First-principles data

[DFT-PBE] Co3PtSiGe (space group Pm): net magnetic moment = 0.32 μB/atom
[DFT-PBE] Nb5Cr4Ni4Ge (space group I4/mcm): net magnetic moment = 0.00 μB/atom
[DFT (r2SCAN)] CoTi2O4 (space group Fd-3m), on the lattice of CoCr2O4: net magnetic moment = 0.15 μB/atom
[DFT (r2SCAN)] FePtNi6 (space group P4/mmm): net magnetic moment = 0.95 μB/atom
[optB86b-vdW] VNbO4 (space group P-4m2): net magnetic moment = 0.33 μB/atom
[DFT (r2SCAN)] Sn2VSe6, sheet, +0.75% biaxial strain in its plane: net magnetic moment = 0.13 μB/atom
[DFT-PBE] L12 Ni3Mn (space group Pm-3m), +1% biaxial strain in the (111) plane: net magnetic moment = 1.16 μB/atom; vs observed: unstrained Ni3Mn (Cu3Au(L1_2) type, ordered, Pm-3m): saturation moment per atom = 1.1 μB (extrapolated to 0 K, highest reported value)
[DFT (LDA)] Mo2IrCo (space group P3m1): net magnetic moment = 0.14 μB/atom
[DFT-PBEsol] Rb4CrS4 (space group P-43m): net magnetic moment = 0.22 μB/atom
[PBE+U] Gd2Co3Ga9 (space group Cmcm): net magnetic moment = 0.00 μB/atom
[DFT (LDA)] TiAl3O6 (space group R3), +0.75% biaxial strain in the (0001) plane: net magnetic moment = 0.10 μB/atom
[revPBE] K2NiF4-type Sr2RuO4: net magnetic moment = 0.18 μB/atom